Simulation summary

gas-phase dissociative ionization e⁻ + GeMe2(SiH3) → GeMe2 + SiH3⁺ + 2 e⁻ by CCSD(T)//ωB97X-D3(BJ) (remark: not checked against measurements; a structure keeps a stray imaginary mode) => thermochemical onset at 0 K 10.00 eV
O-vacancy defect in a-In-Ga-Zn-O of metal composition In:Ga:Zn = 3:1:1 (atomic), average over samples by DD-PBE0 (remark: a learned potential made the glass; not checked against measurements) => migration energy for long-range transport measured from the global-minimum site, charge state +2 1.39 eV
Hf<sub>2</sub>Si (dihafnium silicide) (space group I4/mcm, no. 140), randomly placed Hf atoms on Si sites, 6.2 defects per 100 lattice sites, i.e. 19% of the Si sublattice by DFT-PBEsol => theoretical density 12.1 g cm⁻³, volume dilatation referred to a perfect lattice of as many sites (uncertain by no less than 0.5 percentage points) 3.8 %
clean Ru(0001) surface, surface Ru atom (bonded to 9 Ru, and to S of the adsorbate; level with the adsorbate-free surface's top heavy atom; one of 3 alike) beside reacted COS (split into CO (on Ru) and S (on Ru)), adsorbed at an areal density of 0.99/nm² by r²SCAN+rVV10 (remark: other products may be lower) => minimum bond distance r<sub>min</sub>(Ru–Ru) 2.59 angstrom, max. Ru-Ru bond distance 2.86 angstrom, Ru–S bond length to the adsorbate 2.30 angstrom
RuAl (space group Pm-3m), under a constant hydrostatic pressure of 8 GPa, in shear on (110) along [001], other stresses relaxed, stress and strain counted from the hydrostatic state by DFT-r2SCAN (remark: run without spin, though a magnetic state lies lower at the highest stress) => strain enthalpy ΔH at shear strain γ = 1.4% 1.2 meV atom⁻¹, strain enthalpy ΔH at shear strain γ = 3.5% 7.2 meV atom⁻¹, strain enthalpy ΔH at shear strain γ = 7% 28.6 meV atom⁻¹, strain enthalpy ΔH at shear strain γ = 10.5% 62.7 meV atom⁻¹, strain enthalpy ΔH at shear strain γ = 14% 107.4 meV atom⁻¹, strain enthalpy ΔH at shear strain γ = 17.5% 159.6 meV atom⁻¹
clean Si-Co-Si trilayer-terminated CoSi<sub>2</sub>(111), N atom (bonded to 2 C and Zr) of intact adsorbed Zr(NMe2)4, adsorbed at an areal density of 0.91/nm² by r²SCAN ΔSCF on r²SCAN+rVV10 geometries (remark: its lab check passed, but had no case like this; the hole is probably overscreened in this small cell) => N 1s XPS peak position on a Fermi-referenced binding-energy scale calibrated with one measured line 398.05 eV
a-InGaZnO<sub>4</sub> (cooled at 270 K/ps) with interstitial O, at a site where it rests at charge 0 as a peroxide ion, with O bonded to Ga at 1.84 Å, Zn at 2.01 Å, and O bonded to In at 2.13 Å by DFT-r2SCAN (remark: a learned potential made the glass; not checked against measurements, and a related check on crystals missed; one site in one model) => transition level ε(2-/0) measured from the VBM 0.41 eV
zinc-blende boron phosphide, carbon interstitial, charge state +1, 1 unpaired electron, free-carrier scattering neglected by HSE06 (partly with r²SCAN force constants) + T-matrix and Boltzmann transport (remark: the same calculation in r2SCAN missed its lab check on dopants that give free carriers; leaves out scattering by the defect's spin or reorientation; from a small supercell, whose images affect the defect strongly) => concentration of defects at which the phonon thermal conductivity at 300 K falls by 10% 2.7e+18 cm⁻³, concentration of defects at which the phonon thermal conductivity at 300 K falls by 50% 4.5e+19 cm⁻³
Pca2₁ ZrO<sub>2</sub> with 9.38% Ce on the cation sites, zero stress, single Zr<sub>29</sub>Ce<sub>3</sub>O<sub>64</sub> SQS, lowest-energy unconstrained switching path found, 32 f.u. reversed by HSE06 on r²SCAN+rVV10 geometries (remark: not checked against measurements) => energy barrier to polarisation reversal, ΔE<sub>b</sub> 24.6 meV per formula unit
elementary step CH<sub>2</sub>C(CH<sub>2</sub>)OH* + * → CH<sub>2</sub>C(CH<sub>2</sub>)O* + H* on Cu(111) by rev-vdW-DF2 (remark: this method missed its lab check) => activation energy (E<sub>a</sub>) relative to the adsorbed reactant state 0.88 eV
the gas-phase ion-pair formation e⁻ + GaH2F → GaH2⁺ + F⁻ + e⁻ by r²SCAN-D4//ωB97X-D3(BJ) (remark: not checked against measurements) => thermochemical onset at 0 K 9.50 eV
Rh2Si (space group Pnma), 0.2 at.% excess Si by RPBE + transition-state theory with r²SCAN vibrations (remark: the same calculation in r2SCAN missed its lab check on diffusion in compounds; a lower path may exist) => -d ln D/d(1/k<sub>BT</sub>) at 300 °C, D being the net-transport (not tracer) diffusivity of Si along a 1.42 eV, log10 D_Si (cm²/s) at 100 °C, ∥ a, net transport, not tracer -24.5, log10 D_Si (cm²/s) at 300 °C, ∥ a, net transport, not tracer -17.8, log10 D_Si (cm²/s) at 400 °C, ∥ a, net transport, not tracer -15.9
clean W(110) surface, surface W atom (bonded to 10 W, and to O of the adsorbate; level with the adsorbate-free surface's top heavy atom; one of 2 alike) beside reacted N2O (split into N2 (on W) and O (on W)), adsorbed at an areal density of 0.88/nm² by r²SCAN on r²SCAN+rVV10 geometries (remark: other products may be lower) => Bader atomic charge q(W) in the electronic ground state 0.33 e, atoms-in-molecules (AIM) charge on W with the core vacancy present and its charge counted -0.24 e, range of initial-state W 4f7/2 core-level shifts among like atoms (max − min) 0.25 eV
the gas-phase dissociative electron attachment e⁻ + MoF4(OH) → MoF3(OH) + F⁻ by ωB97M-V//ωB97X-D3(BJ) (remark: not checked against measurements) => thermochemical onset at 0 K 0.91 eV
As-substituted Al<sub>3</sub>Ti(110) (Al-terminated, one Al → As, site depth 1.1 Å) by rev-vdW-DF2 => As z-coordinate relative to the top atoms of the clean slab (positive towards vacuum) -0.95 angstrom, As displacement from the ideal lattice site 0.16 angstrom, closest arsenic–titanium contact distance 2.61 angstrom, closest arsenic–aluminum contact distance 2.79 angstrom, QTAIM charge of As -1.35 e, maximum displacement of the host atoms 0.12 angstrom
baddeleyite-type hafnium oxide, mercury replacing hafnium, μ<sub>tot</sub>(q = -3) = 1 μB, μ<sub>tot</sub>(q = -4) = 0 μB, q = -3 in a metastable atomic configuration by HISS (remark: one charge is never the lowest (negative U); it has rearranged away from the named sites; such barriers missed their lab check, and real ones can be far lower) => classical electron capture barrier at charge -3 from the configuration coordinate diagram 0.01 eV, Marcus barrier for conduction-band electron capture by the -3 charge state 0.03 eV
substitutional Ir on the Ta site in amorphous Ta<sub>50</sub>N<sub>32</sub>O<sub>18</sub>, sample mean, one value per site by DFT-r2SCAN (remark: not checked against measurements; a learned potential made the glass; some hops end in hardly any well; other atoms move most in some hops; sites were chosen for an easy hop of the host's atom) => migration barrier into a neighboring Ta vacancy 2.85 eV
HF-aided reaction of Si(NHSiH<sub>3</sub>)<sub>2</sub>(OH)-NHSiH<sub>3</sub> (SiN cluster model) with liquid water to break the Si-N bond, extra explicit waters: 3, etchant: 1 M, mechanism: associative by ωB97M-V/SMD//B3LYP-D4 (remark: this method missed its lab check; ωB97M-V's Si-N barriers are far below those from measured etch rates) => gas-phase electronic energy term in the Gibbs free energy barrier ΔG‡ at 25 °C 31.0 kJ/mol, continuum solvation term of the activation Gibbs energy ΔG‡ at 25 °C -46.0 kJ/mol, ΔZPE‡ at 25 °C 17.3 kJ/mol, thermal enthalpy contribution to ΔG‡ at 25 °C -2.2 kJ/mol, entropic barrier −TΔS‡ at 25 °C 61.3 kJ/mol
hydroxylated (101) face of α-cristobalite (SiO<sub>2</sub>) bearing 4.9 Q³ silanols per nm², etch step (*O)2SiF2 + CF4(g) → (*O)SiF3 + *OCF3 (CF4 breaking the Si-O back bond; once the site has reacted with 1 HF), 1.63 nm² supercell by transition-state theory on HSE06-D3(BJ)//r²SCAN+rVV10 (remark: r2SCAN+rVV10 missed its lab check on barriers) => log base 10 of the number of barrier crossings per second per open site from the gas at 25 °C and 1 Torr -55.6, log base 10 of the number of barrier crossings per second per open site from the gas at 250 °C and 1 Torr -31.2, log base 10 of the number of barrier crossings per second per open site from the gas at 600 °C and 1 Torr -18.0, log10 k (k in s⁻¹, reaction from the adsorbed state, 25 °C) -47.5, log10 k (k in s⁻¹, reaction from the adsorbed state, 250 °C) -22.4
gaseous GeMe2I2, name: diiododimethylgermane by binary-encounter-Bethe (BEB) theory on Hartree-Fock orbitals with an ωB97M-V threshold (remark: not checked against measurements) => total ionization cross section at an incident electron energy of 70 eV 19.1 Å², total ionization cross section at an incident electron energy of 100 eV 17.7 Å², total ionization cross section at an incident electron energy of 200 eV 13.1 Å², total ionization cross section at an incident electron energy of 500 eV 7.31 Å², total ionization cross section at an incident electron energy of 1000 eV 4.34 Å²
an isolated pair of neutral Cu and Nb atoms, lowest electronic state found, relative to the separate atoms by scalar-relativistic CCSD(T) (remark: not checked against measurements; less sure, as one determinant describes the pair poorly) => interatomic potential at 1 Å 115.6 eV, interatomic potential at 1.1 Å 71.92 eV, interatomic potential at 1.2 Å 44.78 eV, interatomic potential at 1.3 Å 27.78 eV, interatomic potential at 1.4 Å 17.12 eV
a-InGaZnO (In:Ga:Zn = 1:1:2), Ga atom (bonded to 4 O; 2.67 Å from the defect) at interstitial H (charge +1; as a hydroxyl; nearest metals Zn at 2.3 Å, Ga at 2.4 Å, Ga at 2.7 Å, Zn at 2.9 Å and Zn at 3.1 Å) by HSE06 on r²SCAN geometries (remark: such values missed their lab check; a learned potential made the glass; includes a lasting rearrangement of the glass) => ⁷¹Ga quadrupolar coupling constant C_Q 17.3 MHz
aqueous cleavage of the Si-O bond of Si(OSiH3)2(SiH3)-OSiH3 (a cluster model of silicon's native oxide) by acid hydrolysis with H3O⁺, extra explicit waters: 3, etchant: 1 M, mechanism: associative by PBE0-D3(BJ)/SMD//B3LYP-D4 (remark: this method missed its lab check; the change with temperature is unreliable; probably too high, as the hydronium must stay beside the bond) => log10 of the Eyring rate constant per bond (s⁻¹) at 80 °C and 1 M etchant -3.4, log10 of the Eyring rate constant per bond (s⁻¹) at 160 °C and 1 M etchant -2.3
interstitial H defect in the near-interface region of an amorphous HfO<sub>2</sub>/monolayer WSe<sub>2</sub> stack, 0.3 Å into the monolayer WSe2 from interface 1, bonded to 1 O at charge +1, bonded to 1 Hf at charge -1, Fermi level at the VBM of monolayer WSe2, against H2 molecules by r²SCAN+rVV10 (remark: one site in one model; its depth differs with its charge; not checked against measurements) => ΔE<sub>f</sub>, charge state +1 -0.56 eV, ΔE<sub>f</sub>, charge state -1 1.49 eV
a-InGaZnO (In:Ga:Zn = 1:2:1), In atom (neighbours O at 2.05, 2.13, 2.16, 2.26 and 2.37 Å; nearest metal Ga at 2.79 Å; 2.13 Å from the defect) at an O vacancy (charge +1; the missing O was bonded to 1 In, 1 Ga and 1 Zn; nearest metals Ga at 1.9 Å, In at 2.1 Å, Zn at 2.1 Å, Zn at 3.4 Å and Ga at 3.5 Å) by HSE06 on r²SCAN geometries (remark: not checked against measurements; a learned potential made the glass; this method's Ga and In couplings were 30 to 70% too small in two measured radicals; the isotropic part lacks core polarization; this form is never the stable one in HSE06) => isotropic hyperfine constant A<sub>iso</sub> of ¹¹⁵In 1319 MHz, smallest-magnitude principal value of the ¹¹⁵In hyperfine tensor 1268 MHz, A<sub>mid</sub>(¹¹⁵In) (hyperfine principal value of intermediate magnitude) 1271 MHz, largest-magnitude eigenvalue of the In-115 hyperfine matrix 1417 MHz
CH2CNC(ads) → CH2C(ads) + CN(ads) on Rh(111) by r²SCAN+rVV10//rev-vdW-DF2 (remark: the same calculation in rev-vdW-DF2 missed its lab check; the slab's lower magnetic state isn't used) => activation energy (E<sub>a</sub>) relative to the adsorbed reactant state 0.58 eV
Ba-doped, O-deficient tetragonal ZrO<sub>2</sub> (P42/nmc) with Ba on 3.12% of cation sites and compensating vacancies on 1.56% of O sites, polar-phase (111) in-plane lattice, ε<sub>∥</sub> = +2%, this phase in its lowest-energy epitaxial orientation, single quasirandom Zr<sub>31</sub>BaO<sub>63</sub> supercell by r²SCAN+rVV10 (remark: this method missed its lab check; the tetragonal cell is distorted, and is tetragonal only on average) => energy referenced to the polar Pca21 film 10.6 meV per formula unit
planar-constrained hexagonal h-GaN with 25% of the cations replaced by Sc, epitaxially strained to the (0001) plane of the wurtzite phase at -2% biaxial strain, single Ga<sub>36</sub>Sc<sub>12</sub>N<sub>48</sub> SQS by r²SCAN+rVV10 => effective coordination number of gallium 3.1, average bond length of Ga 1.825 angstrom, effective coordination number of scandium 3.8, average bond length of Sc 2.013 angstrom, effective coordination number of nitrogen 3.1, average bond length of N 1.857 angstrom
CH<sub>3</sub>Cl adsorbed on the Si-terminated TiSi(210) surface (b < c < a) by rev-vdW-DF2 (remark: this method missed its lab check) => energy of adsorption (negative = exothermic) -0.73 eV, formation energy relative to CH<sub>4</sub>(g), HCl(g) and H<sub>2</sub>(g) 0.12 eV
Cp adsorbed on Ir(211) by optB88-vdW//rev-vdW-DF2 (remark: the same calculation in rev-vdW-DF2 missed its lab check) => ΔE<sub>form</sub> (ref. CH<sub>4</sub>(g) and H<sub>2</sub>(g)) 3.28 eV
amorphous Al<sub>2</sub>O<sub>3</sub> with 7.2 OH/nm², inhibitor layer of butylsilane (bound by SiH3(nBu) + H* → SiC4H11* + H2), 1.11 nm² surface unit cell by HSE06-D3(BJ)//r²SCAN+rVV10 (remark: r2SCAN+rVV10 missed its lab check on layers' densities and losses; one patch of a glass that a learned potential made; sensitive to the site; the slab has a lower form) => stepwise reaction energy per added molecule for a coverage increase from 0 to 0.9 molecules/nm² -1.56 eV, stepwise reaction energy per added molecule for a coverage increase from 0.9 to 1.8 molecules/nm² -1.61 eV, stepwise reaction energy per added molecule for a coverage increase from 1.8 to 2.7 molecules/nm² -1.19 eV, stepwise reaction energy per added molecule for a coverage increase from 2.7 to 3.6 molecules/nm² -1.15 eV
amorphous In-Ga-Zn oxide (In:Ga:Zn = 3:2:1), H atom (of a hydroxyl; nearest O at 0.984 and 1.89 Å; its O has Ga at 2.05 Å (which has 6 O), In at 2.26 Å (5 O), In at 2.54 Å (5 O)) at interstitial H (charge +1; as a hydroxyl; nearest metals Ga at 2.4 Å, In at 2.6 Å, Zn at 2.6 Å, Ga at 2.8 Å and In at 3.1 Å) by DFT-r2SCAN (remark: such values missed their lab check, which had only other elements; a learned potential made the glass) => electric quadrupole coupling constant C_Q of the ²H nucleus 0.241 MHz, asymmetry parameter η of the electric field gradient tensor 0.01